{"compound": "Ti2VO6", "space_group": "P42/mnm", "system": "neutral Ti vacancy, 36-atom cell", "method": "GAM", "cell spin magnetic moment [μ_B]": 0.000, "largest atomic spin magnetic moment [μ_B]": 0.000}
{"compound": "zinc-blende AlAs", "space_group": "F-43m", "system": "Bi substituting for As, 1 in 27", "method": "M08-SO", "calculated largest Eg near the Fermi energy [eV]": 3.949, "calculated HOMO-LUMO gap [eV]": 3.949, "experiment": "undoped AlAs (zincblende, F-43m): band gap = 2.13 eV (300 K)"}